DFT results

A Zn atom (bonded to 5 O; 3.02 Å from the defect) at an O vacancy holding one H (charge +1; as H on metal; the missing O was bonded to 3 In and 1 Zn; nearest metals Zn at 1.8 Å, In at 2.2 Å, In at 2.3 Å, In at 2.5 Å and Zn at 3.0 Å) in glassy InGaZnO4 was studied in r2SCAN meta-GGA (remark: not checked against measurements; a learned potential made the glass; without the cell's charged background, about 0.2 eV higher per unit of positive charge; with the core hole its sign may differ), where its initial-state Zn 1s binding-energy shift (relative to its element's mean in the defect-free film) equals 0.13 eV and its initial-state Zn 1s binding-energy shift (relative to the same atom without the defect) equals 0.11 eV. Within r2SCAN+rVV10, an inhibitor layer of (dimethylamino)trimethylsilane (bound by SiMe3(NMe2) → SiC5H14N* + ½ H2) on clean Cu(110) surface (A = 1.08 nm², θ = 0.9 molecules nm⁻²) is found to have a mean length of the C-Cu bonds to the surface of 2.12 Å, a mean length of the N-Cu bonds to the surface of 2.09 Å, a mean Bader charge of a molecule's largest adsorbed fragment of -0.37 e and a change in the cell's dipole moment from the uninhibited surface (positive if its positive end points outward) of 0.58 e Å. an isolated pair of neutral Zn and Ir atoms (lowest electronic state found, relative to the separate atoms) was studied in scalar-relativistic MP2 (remark: not checked against measurements), where its interaction energy (0.9 Å apart) equals 274.3 eV. centrosymmetric orthorhombic (Pbcn) Hf0.5Zr0.5O2 with Lu dopants on 6.25% of the metal sites and dopant-compensating vacancies on 1.56% of the O sites (fully relaxed, single Hf15Zr15Lu2O63 SQS) was studied in HSE06 on r2SCAN+rVV10 geometries (remark: not checked against measurements), where its highest filled level relative to the polar Pca21 phase's (aligned at the anions) equals -0.32 eV and its lowest empty level relative to the polar Pca21 phase's (aligned at the anions) equals -0.13 eV. Within r2SCAN meta-GGA, O-doped Σ11 (113)[1-10] symmetric tilt grain boundary in fcc Ir (0.86 nm² per solute atom) (remark: not checked against measurements) is found to have a free-surface segregation energy from a substitutional site in bulk Ir (negative if bound) (solute at its most stable site on either fracture surface) of -4.36 eV. gas-phase dissociative attachment (e + B(NH2)3 → NH2 + B(NH2)2⁻) was studied in PBE0-D3(BJ)//ωB97X-D3(BJ) (remark: not checked against measurements), where its thermochemical threshold energy at 0 K equals 5.29 eV. A recoiling Ge atom in SiGe [F-43m] (bonded to 4 Si, 144-atom cell at 0 K, kicked along [-0.08 -1 -0.75], 33° from pointing at a bonded neighbour, on a line that passes 0.6 Å from the Ge atom 3.9 Å ahead) was studied in r2SCAN molecular dynamics, where its farthest excursion of the struck atom (after a recoil of 46.9 eV) equals 6.22 Å and its farthest excursion of the struck atom (after a recoil of 51.4 eV) equals 6.32 Å. Within CCSD(T)//ωB97X-D3(BJ), gaseous Te(OH)(OEt) (name: ethoxo(hydroxo)tellurium) (remark: not checked against measurements) is found to have a vertical ionization energy of 8.35 eV, an adiabatic ionization energy of 8.03 eV, an adiabatic electron affinity of 1.05 eV and an anion vertical detachment energy of 2.68 eV. Carbon hopping between interstitial positions in monoclinic hafnia [P2_1/c] (path: the lowest for long-range travel within one plane, charge -2) was studied in DFT (PBEsol) (remark: not checked against measurements), where its migration barrier equals 2.10 eV. Within rev-vdW-DF2, CO2 adsorbed at the Al-terminated γ-TiAl(110) surface is found to have a shortest bond from adsorbate O to surface Al of 1.83 Å, a shortest bond from adsorbate C to surface Ti of 2.13 Å, a shortest bond from adsorbate C to surface Al of 2.25 Å, a shortest bond from adsorbate O to surface Ti of 2.27 Å and a longest O-C bond length within the adsorbate of 1.38 Å. AlMe2Cl adsorbed on Ru(0001), with a full layer of H in fcc hollows (molecularly adsorbed at 0.99 per nm²) was studied in r2SCAN+rVV10, where its net Bader charge on the adsorbate equals -0.01 e and its work function change on adsorption equals 0.21 eV. An oxygen interstitial defect (O_i) in α-gallium(III) nitride (charge state q = 0) was studied in DFT (PBEsol) (remark: rough, as an atom is too loosely held to be harmonic), where its stretching force constant between O and N (the nearest N) equals 23.3 eV/Å², its stretching force constant between O and Ga (the nearest Ga) equals 15.3 eV/Å², its stretching force constant between O and Ga (the 2nd nearest Ga) equals 6.8 eV/Å² and its stretching force constant between O and N (the 2nd nearest N) equals 3.9 eV/Å².